DFT results

amorphous Si3N4 film surface with NH2 and NH site densities of 4.3 and 4.3 nm⁻², respectively, reaction [C5H7O2]* + TiCl4 → Cl* + [C5H7O2]TiCl3 at a full inhibitor layer of acetylacetone (enol) (bound by Hacac + NH2* → C5H7O2* + NH3; 3.4 per nm²), 1.16 nm² supercell, gas pressure 10 Pa
functional: transition-state theory on ωB97M-V//r2SCAN+rVV10
remark: not checked against measurements; its edge-sharing tetrahedra may be unusually reactive; one patch of a glass that a learned potential made; the slab has a lower form; with estimated vibrations
Arrhenius activation energy of desorption of the gaseous product (250 °C): 0.95 eV
log10 of the rate constant of desorption of the gaseous product in s⁻¹ (250 °C): 10.2

methylated a-SiO2 (SiOCH model) with 2.8 Si-CH3 and 1.4 OH per nm², reaction OH* + PhSH → SPh* + H2O (PhSH = benzenethiol), 1.45 nm² supercell, gas pressure 10 Pa
functional: transition-state theory on ωB97M-V//r2SCAN+rVV10
remark: not checked against measurements; one patch of a glass that a learned potential made; the slab may have a lower form
Arrhenius activation energy of desorption of the gaseous product (250 °C): 0.23 eV
log10 of the rate constant of desorption of the gaseous product in s⁻¹ (250 °C): 12.2

TiN(100) (clean surface), reaction [C4H9S]* + HfCl4 → Cl* + [C4H9S]HfCl3 at a full inhibitor layer of butanethiol (bound by BuSH → C4H9S* + ½ H2; 5.6 per nm²), less one molecule per cell,, 1.78 nm² supercell, gas pressure 10 Pa
functional: transition-state theory on r2SCAN+rVV10
remark: not checked against measurements; in the adsorbed product the ligand only bridges to the surface; other bonds change too; the reference layer relaxed to a lower form; the separated products may be too high; with estimated vibrations
Arrhenius activation energy of desorption of the gaseous product (250 °C): 0.92 eV
log10 of the prefactor of desorption of the gaseous product in s⁻¹ (250 °C): 20.4
log10 of the rate constant of desorption of the gaseous product in s⁻¹ (250 °C): 11.6

GaN(0001) with 3/4 ML OH and 1/4 ML H2O on the top-layer Ga atoms, reaction OH* + BuSH → SBu* + H2O (BuSH = butanethiol), 1.05 nm² supercell, gas pressure 10 Pa
functional: transition-state theory on r2SCAN+rVV10
remark: not checked against measurements; other bonds change too; the polar slab has an unscreened field; the slab has a lower form
Arrhenius activation energy of desorption of the gaseous product (250 °C): 0.49 eV
log10 of the prefactor of desorption of the gaseous product in s⁻¹ (250 °C): 16.6
log10 of the rate constant of desorption of the gaseous product in s⁻¹ (250 °C): 11.9

a-Al2O3 (7.2 OH/nm²), reaction [C5H7O2]* + Mo(cht)(CO)3 → [C5H7O2]Mo(cht)(CO)2* + CO (Mo(cht)(CO)3 = tricarbonyl(cycloheptatriene)molybdenum) at a full inhibitor layer of acetylacetone (enol) (bound by Hacac + OH* → C5H7O2* + H2O; 3.6 per nm²), 1.11 nm² supercell, gas pressure 10 Pa
functional: transition-state theory on HSE06-D3(BJ)//r2SCAN+rVV10
remark: not checked against measurements; one patch of a glass that a learned potential made; the separated products may be too high; the slab has a lower form; with estimated vibrations
Arrhenius activation energy of desorption of the gaseous product (250 °C): 0.51 eV
log10 of the rate constant of desorption of the gaseous product in s⁻¹ (250 °C): 9.5

chlorinated monoclinic HfO2(-111) slab with a terminal Cl density of 2.3 nm⁻² and a bridging Cl density of 6.9 nm⁻², reaction Cl* + BuSH → SBu* + HCl (BuSH = butanethiol), 1.31 nm² supercell, gas pressure 10 Pa
functional: transition-state theory on ωB97M-V//r2SCAN+rVV10
remark: not checked against measurements; includes the strain of a crowded layer
Arrhenius activation energy of desorption of the gaseous product (250 °C): 0.24 eV
log10 of the rate constant of desorption of the gaseous product in s⁻¹ (250 °C): 12.5

Cu2O(100) with bridging OH at an areal density of 5.6/nm², standing in for copper's native oxide, reaction Ru(EtCp)2 → C14H17Ru* + H* (by C-H scission, and then H2O leaves to the gas; Ru(EtCp)2 = bis(ethylcyclopentadienyl)ruthenium) at a full inhibitor layer of (dimethylamino)trimethylsilane (bound by SiMe3(NMe2) + H* → SiC3H9* + C2H7N; 2.8 per nm²), 1.43 nm² supercell, gas pressure 10 Pa
functional: transition-state theory on optB88-vdW//r2SCAN+rVV10
remark: not checked against measurements; a surface atom is drawn up, over an unknown barrier; with estimated vibrations
Arrhenius activation energy of desorption of the gaseous product (250 °C): 1.22 eV
log10 of the rate constant of desorption of the gaseous product in s⁻¹ (250 °C): 4.7

hydroxylated m-ZrO2(-111) with 4.5 × 10¹⁴ bridging OH/cm², reaction O-H* + MoO2Cl2 → O-MoO2Cl* + HCl at a full inhibitor layer of bis(dimethylamino)dimethylsilane (bound by SiMe2(NMe2)2 + H* → SiC4H12N* + C2H7N; 2.3 per nm²), less one molecule per cell,, 1.33 nm² supercell, gas pressure 10 Pa
functional: transition-state theory on rev-vdW-DF2//r2SCAN+rVV10
remark: not checked against measurements; with estimated vibrations
Arrhenius activation energy of desorption of the gaseous product (400 °C): 0.32 eV
log10 of the rate constant of desorption of the gaseous product in s⁻¹ (400 °C): 12.8